Calculated properties

Formula, Symmetry, Case, Theory, Remark, Result
polar orthorhombic (Pca21) HfO2 with Sc on 12.5% of the cation sites and compensating vacancies on 3.12% of the O sites, -, "(111) film at 0% biaxial strain, one quasi-random Hf28Sc4O62 cell", GGA-PBEsol, not checked against measurements, "average clamped static dielectric constant 22.7; static dielectric constant perpendicular to the film plane at constant strain 22.4; orientationally averaged ε∞ 5.07; static dielectric constant for E ∥ a (long axis), clamped cell 20.4; constant-strain static dielectric constant, b-axis component 23.2; low-frequency dielectric constant along [001], the polar axis, at constant strain 24.6"
"polar orthorhombic (Pca2_1) ZrO₂, Gd on 6.25% of cation sites, Ge on 3.12% of cation sites, compensating O vacancies on 1.56% of O sites", -, "stress-free, one SQS (Zr₂₉Gd₂GeO₆₃), homogeneous switching, polar layers become spacers and spacers become polar", r2SCAN+rVV10, -, "average anion displacement during polarization switching, measured against the cations 0.492 Å; mean effective charge of an anion over its switching displacement -1.97 e"
CsCl-type LaZn, Pm3̄m, r2SCAN lattice parameters and atomic positions, LAK + Boltzmann transport with a constant mean free path, the same calculation in r2SCAN missed its lab check; the lattice has imaginary phonons at 295 K in one or more functionals, ordinary low-field Hall coefficient RH at 295 K (negative for electrons) -1.03 ×10⁻¹⁰ m³/C
Ni(CH2CHCH2)Cp adsorbed on Al/Ni-terminated NiAl(110) precovered with 12.8 Al per nm², -, 0.94 nm² cell, r2SCAN+rVV10//rev-vdW-DF2, the same calculation in rev-vdW-DF2 missed its lab check on clean surfaces; it binds differently on the clean surface, "change in adsorbate binding energy from the clean surface (positive = weakened, negative = strengthened) -0.11 eV"
Si-I, -, "interstitial N atom neighboring substitutional S, N↑ − N↓ equivalent to 0 μB at q = +1 and 1 μB at q = 0", DD-r2SCAN, depends on the cell's size, donor level (+/0) above Ev 1.04 eV; donor level (+/0) below Ec 0.11 eV
SiO₂/Si(001) interface with a nearby oxygen vacancy, -, "0.0 Å into the Si from interface 1, total charge 0, reaction: Si-Si + H2 → Si-H + H-Si", HISS, one path at one site in one model; not checked against measurements, apparent activation energy relative to the separated neutral site and gas-phase H₂ 2.53 eV
layered hexagonal (held flat) Al0.83Sc0.17N with La on 16.7% of the cation sites, -, "stress-free, one quasi-random Al32Sc8La8N48 cell", r2SCAN+rVV10, -, effective CN of Al 4.0; mean interatomic distance from Al to its bonded neighbors 1.956 Å; effective CN of La 4.6; mean interatomic distance from La to its bonded neighbors 2.365 Å; effective CN of Sc 4.4; mean interatomic distance from Sc to its bonded neighbors 2.115 Å
gas-phase reaction AlCl2(hfac) → AlCl2 + hfac, -, hfac: hexafluoroacetylacetonato, ωB97M-V//PBE0-D3(BJ), not checked against measurements, bond dissociation enthalpy at 298 K 577.7 kJ/mol; Gibbs free energy change of the reaction at 298 K and 1 bar 512 kJ/mol; Gibbs free energy change of the reaction at 500 K and 1 bar 465 kJ/mol; Gibbs free energy change of the reaction at 700 K and 1 bar 419 kJ/mol
amorphous Ga-Zn-O (Ga:Zn = 1:2) containing one interstitial O₂ molecule, -, "charge -1, as a superoxide ion, with O bonded to Zn at 2.05 Å, and O bonded to Zn at 2.16 Å", r²SCAN, a learned potential made the glass, d(O–O) 1.329 Å; harmonic frequency of the defect's highest localized mode with the host clamped 1171 cm^-1; mean Bader atomic charge QB of the specified O atoms -0.38 e
the reaction MoO(acac)2(OH)* → MoO2(acac)2* + H* on Mo(321), -, acac: acetylacetonate, harmonic transition-state theory on optB88-vdW//rev-vdW-DF2, the same calculation in rev-vdW-DF2 missed its lab check on barriers; a lower minimum than the products' lies just after the saddle, "log10 of the reverse rate constant in s⁻¹ at 300 °C, per site at unit coverages 7.5"
amorphous indium gallium oxide with an atomic In:Ga ratio of 1:1, -, "Ga atom (bonded to 5 O at 1.82 to 2.13 Å), quenched structure 1, no defects", LAK on r2SCAN geometries, such values missed their lab check; a learned potential made the glass, ⁷¹Ga C_Q 17.3 MHz
N on O's site in amorphous In-Zn oxide (In:Zn = 1:3), -, mean over sites, HSE06 (relaxed in HSE06), "a learned potential made the glass; not checked against measurements, and a related check on crystals missed", donor level (+/0) below Ec 0.56 eV; acceptor level (0/-) below Ec 0.73 eV; transition level (+/-) above Ev 1.46 eV; donor level (+/0) above Ev 1.54 eV; acceptor level (0/-) above Ev 1.37 eV
"amorphous Si3N4 with 4.3 NH2 and 4.3 NH per nm², carrying the product of N-H* + Ru(C6H6)(chd) → N-Ru(C6H6)(chd·H)*", -, "reaction Ru(C6H6)(chd·H)* + H2 → RuH(C6H6)(chd·H)* + H* (with that H on an atom that held the fragment), surface cell area 1.16 nm²", optB88-vdW//r2SCAN+rVV10, not checked against measurements; a lower path may exist; its edge-sharing tetrahedra may be unusually reactive; one patch of a glass that a learned potential made; the precursor's own reaction is doubtful; the slab has a lower form, activation energy from the adsorbed state 0.51 eV; apparent barrier (transition state vs. separated reactants) 0.34 eV; max ΔE‡ from a minimum on the path 0.81 eV
gaseous Se(vinyl), -, name: vinylselenium, r2SCAN-D4//ωB97X-D3(BJ), not checked against measurements; a ground state's spin is unsure, first adiabatic ionization energy (cation relaxes to a rearranged structure) 8.49 eV
NaPd3H2, Cmmm, "r2SCAN structure, axes c < a < b", r2SCAN + SOC + Boltzmann transport with a constant mean free path, the same calculation in r2SCAN missed its lab check; the mean Hall coefficient's sign depends on the scattering that is assumed; so anisotropic that a polycrystal's value can lie far from the mean, weak-field ordinary Hall coefficient at 295 K with the magnetic field along the a axis 0.167 ×10⁻¹⁰ m³/C; ordinary low-field Hall coefficient RH for B ∥ b at 295 K (negative for electrons) 0.363 ×10⁻¹⁰ m³/C; ordinary part of the weak-field Hall coefficient at 295 K for H//c (RH < 0 if electron-like) 0.252 ×10⁻¹⁰ m³/C; directionally averaged low-field Hall coefficient R0 at T = 295 K 0.261 ×10⁻¹⁰ m³/C
gaseous CClI3, -, name: chlorotriiodomethane, ωB97M-V without VV10//ωB97X-D3(BJ), -, μ 0.44 D
pair of neutral Mg and I atoms in vacuum, -, "lowest electronic state obtained, classical binary collision, repulsive part of the potential only, energy in the centre-of-mass frame", scalar-relativistic r2SCAN, not checked against measurements, σMT(E = 100 eV) 3.99 Å²; σMT(E = 300 eV) 2.33 Å²; σMT(E = 1000 eV) 1.18 Å²; σMT(E = 3000 eV) 0.550 Å²
the aqueous cleavage of the Si-O bond of SiH3-OSiH3 (a cluster model of hydrogen silsesquioxane) by HF with H3O⁺, -, "3 further explicit waters, etchant at 1 mol/L, its parts already together, associative path", DLPNO-CCSD(T)/CBS//B3LYP-D4 plus ωB97M-V/SMD solvation, this method missed its lab check, Gibbs energy of activation at 25 °C taken as the largest increase from the reactants or any preceding minimum 62.2 kJ/mol; base-10 logarithm of the per-bond Eyring rate in s⁻¹ at 25 °C and a pre-associated etchant concentration of 1 mol L⁻¹ 1.9
the product complex of the gas-phase ligand exchange RhF6 + Al(CH3)3 → Rh(CH3)F5 + Al(CH3)2F, -, quartet, r2SCAN-D4//ωB97X-D3(BJ), not checked against measurements, ΔH(298 K) relative to separated reactants -569.2 kJ/mol
Co, P6₃/mmc, "(0001) cleavage through a layer of interstitial N, Γ_N = 4.78 nm⁻² (1 per 4 primitive 2D cells), cell charge q = 0, cleaved between atomic planes spaced by 1.98 Å", GGA-PBEsol, -, normal traction Tn at rigid opening δ = 0.25 Å 31.8 GPa; normal traction Tn at rigid opening δ = 0.45 Å 38.6 GPa; normal traction Tn at rigid opening δ = 0.49 Å 38.6 GPa; normal traction Tn at rigid opening δ = 0.65 Å 36.7 GPa; normal traction Tn at rigid opening δ = 0.9 Å 29.9 GPa; normal traction Tn at rigid opening δ = 1.4 Å 14.7 GPa
amorphous InGaZnO_x (In/Ga/Zn molar ratio 1/1/4), -, "O atom (bonded to 2 Ga and 1 Zn; 2.51 Å from the defect) at an O vacancy (charge +2; the missing O was bonded to 1 Ga and 3 Zn; nearest metals Zn at 1.8 Å, Zn at 2.3 Å, Zn at 2.3 Å, Ga at 2.3 Å and Ga at 3.2 Å)", HSE06 on r2SCAN geometries, such values missed their lab check; a learned potential made the glass; includes a lasting rearrangement of the glass, ¹⁷O QCC (C_Q) 5.94 MHz
amorphous InGaZnO₄ cooled from the melt at 270 K/ps, -, "Zn atom (bonded to 4 O; 3.90 Å from the defect) at an O vacancy (charge 0; the missing O was bonded to 1 In, 1 Ga and 2 Zn; nearest metals Ga at 1.5 Å, In at 1.9 Å, Zn at 2.2 Å, Zn at 2.5 Å and In at 3.5 Å)", r²SCAN, such values missed their lab check; a learned potential made the glass, ⁶⁷Zn quadrupole coupling constant (C_Q) 22.4 MHz; EFG asymmetry parameter η 0.45
W(110) (clean surface), -, "reaction MoOCl4 → MoOCl3* + Cl* at a full inhibitor layer of trimethoxy(propyl)silane (bound by Si(nPr)(OMe)3 → SiC5H13O2* + CH2O* + ½ H2; 2.0 per nm²), less one molecule per cell,, 1.48 nm² periodic slab, gas held at 10 Pa", transition-state theory on rev-vdW-DF2//r2SCAN+rVV10, not checked against measurements; an unconfirmed saddle; other bonds change too; the reference layer relaxed to a lower form; with estimated vibrations, "log10 of the first-order rate constant for reaction of the adsorbed species, in s⁻¹, at 400 °C 11.9"
an O vacancy in amorphous Ga-Zn oxide (Ga:Zn = 1:5), -, "mean over 3 sites with 2 Ga + 1 Zn around the O site, Fermi level at the conduction band minimum, against ½O2", HSE06, a learned potential made the glass; not checked against measurements, E^f (q = +2) 4.57 eV
HfN, Fm-3m, "interstitial O, most stable site, O next to 4 Hf and 4 N, O taken from O2 gas", r2SCAN+rVV10 on rescaled r2SCAN geometries, not checked against measurements, energy of solution ΔE_sol (ZPE not included) -0.87 eV; E_sol incl. r2SCAN ZPE -0.79 eV
CHCHCH adsorbed on the Si-terminated C54 TiSi₂(111) surface, -, -, optB88-vdW//rev-vdW-DF2, the same calculation in rev-vdW-DF2 missed its lab check, reaction energy of formation from gaseous CH₄ and gaseous H₂ 2.91 eV
"m-ZrO₂ (100) slab in vacuum (P21/c, 6 cation layers)", -, "NH groups replacing surface oxygen one for one, 1 per 28 Å² on each face", PBEsol on r2SCAN+rVV10 geometries, not checked against measurements, "surface formation energy (mean of both faces, relative to the crystal and free NH3 and H2O at 0 K) 2.19 J/m²; excess energy over the bulk monoclinic (P21/c) polymorph and free NH₃ and H₂O molecules at 0 K 630.5 meV per cation; formation energy per NH replacing one O of the pristine slab, using NH₃ and producing H₂O (negative if favorable) 1.022 eV"
amorphous InGaZnO_x (In/Ga/Zn molar ratio 2/1/2), -, "O atom (bonded to 1 In, 2 Ga and 1 Zn; 3.33 Å from the defect) at an O vacancy holding one H (charge -1; as H on metal; the missing O was bonded to 2 In, 1 Ga and 1 Zn; nearest metals Zn at 1.9 Å, In at 2.0 Å, In at 2.5 Å, Ga at 2.6 Å and Zn at 3.2 Å)", LAK on r2SCAN geometries, "such values missed their lab check; a learned potential made the glass; metals trap two of the electrons, and in HSE06 such forms are almost never as stable as charge +1", ¹⁷O QCC (C_Q) -3.40 MHz
alpha-quartz SiO₂, P3₂21, "Zn at the Si position, charge -1, spin 1/2, about C2 symmetry, nucleus: O with 2 Si at 1.60 to 1.62 Å, 2.59 Å from the atom with the most spin, mean of 2 alike", HSE06, -, smallest-magnitude principal value of the ¹⁷O hyperfine tensor -3.51 MHz; principal component of A(¹⁷O) with the second-largest magnitude -3.59 MHz; ¹⁷O HFC principal value Aii (greatest in magnitude) -9.22 MHz; A_iso^core(¹⁷O) 1.41 MHz
"Ti-doped m-ZrO₂ (P21/c), 6.25 cat% Ti", -, "on a (001) polar-phase template at +2% epitaxial strain, in its own energetically favored orientation, one Zr₃₀Ti₂O₆₄ quasirandom configuration", HSE06 on r2SCAN+rVV10 geometries, not checked against measurements, "offset of the highest occupied level from that of the polar Pca2_1 film, aligned at the anions 0.06 eV; conduction-band-minimum shift from the polar Pca21 film's value, anion-aligned -0.02 eV"
gas-phase dissociative ionization e⁻ + Al(C5Me5) → Al⁺ + C5Me5 + 2 e⁻, -, -, B2GP-PLYP-D3(BJ)//ωB97X-D3(BJ), not checked against measurements, thermochemical reaction threshold ΔE(0 K) 9.73 eV
near-interface Si dangling bond with three N back-bonds at Si₃N₄ on both polar faces of GaN, -, "5.1 Å into the amorphous Si3N4 from interface 2, the N face, (000-1), of GaN against Si3N4, total charge 0, reaction: Si• + HF → Si-F + H", HSE06, "one path at one site in one model; a higher saddle may be missing; more than one step, with one saddle converged; not checked against measurements", barrier height for the reverse reaction 0.60 eV